Simulation summary

Formula  Symmetry  System  Method  Result
CsFeF₃  C2/c, No. 15  -  r2SCAN+U  E_form -2.76 eV per atom
LiBiCu₂F₈  I422, No. 97  -  DFT (r2SCAN)  E_form -2.29 eV per atom
lithium antimonate  R-3, No. 148  temperature: 300, carriers: electrons, doping: 19  DFT (r2SCAN)  AMSET-calculated n-type mobility at room temperature along the axis with the second-highest mobility 109 cm² V⁻¹ s⁻¹; POP share of the total electron scattering rate at room temperature (pure crystal) 94 %; AMSET carrier mobility at an n-type doping level of 10¹⁹ cm⁻³ and T = 300 K 73 cm² V⁻¹ s⁻¹; electrical conductivity σ calculated with AMSET for 10¹⁹ cm⁻³ electron doping at room temperature 116 S/cm; peak n-type ZT at room temperature with an assumed lattice thermal conductivity 0.09; electron deformation potential 5.1 eV
CoFeVO5  P-1  -  r2SCAN+U  degree of spin polarisation of a current flowing in the best direction 0.0 %; maximum altermagnetic splitting ΔE_max 0.00 eV; mean altermagnetic band splitting 0.000 eV